{"compound": "Na3Li2NbO4(O2)", "space_group": "C2/c", "system": "(111) surface", "method": "r2SCAN", "surface energy per unit area [J/m2]": 0.55}
{"compound": "Zr2TaW2C5", "space_group": "P3m1", "method": "r2SCAN", "mass per unit volume [g/cc]": 11.49, "atomisation energy per atom [eV/atom]": 7.85, "DOS at E_F [per eV per atom]": 0.318}
{"compound": "wurtzite InP", "method": "r2SCAN+rVV10, with faces that a learned potential relaxed and DFT didn't", "E_f (5 nm NP, from slabs relaxed by MLIP, not DFT) [eV/atom]": -0.165}
{"compound": "Y2Sc2O4(OH)2Se", "space_group": "Cmmm", "system": "(010) surface", "method": "r2SCAN+rVV10", "remark": "the crystal distorts in a learned potential", "electron affinity at the semilocal level [eV]": 0.91, "semi-local DFT ionization potential (IP) [eV]": 3.05}
{"compound": "Cs6Pb5GaBr18(-212)", "space_group": "P-1", "method": "r2SCAN+rVV10", "surface energy per unit area [J/m2]": 0.22}
{"compound": "Sr3CuNb2O9", "space_group": "C2/m", "method": "r2SCAN+U+rVV10", "mass per unit volume [g/cc]": 5.67, "signed distance to the hull of all other phases (positive above) [meV atom⁻¹]": 5}
{"compound": "Mg12Zn3GeSe16", "space_group": "I-43m", "method": "HSEsol", "theoretical band gap with SOC [eV]": 2.19, "mass per unit volume [g/cc]": 3.72, "signed distance to the hull of all other phases (positive above) [meV atom⁻¹]": 64}
{"compound": "BaLa2ZnTe5", "space_group": "I4/mcm", "system": "neutral vacant tellurium site", "method": "r2SCAN+rVV10", "remark": "unsure", "change in net spin moment caused by a single vacancy [Bohr magnetons]": 0.00}
{"compound": "Mg2FeIr5B2(110)", "space_group": "P4/mbm", "method": "r2SCAN", "surface energy per unit area [J/m2]": 2.24}
{"compound": "Ga5SbAs4", "space_group": "P21", "method": "r2SCAN+rVV10", "magnetic moment per atom [μB/atom]": 0.00}
{"compound": "NaBa3TaO6", "space_group": "R-3c", "method": "r2SCAN", "shear modulus G [GPa]": 44, "Young's modulus E [GPa]": 113}
{"compound": "NaAlTe2", "space_group": "Pna21", "method": "r2SCAN+rVV10", "mean atomic volume [Å3/atom]": 31.5}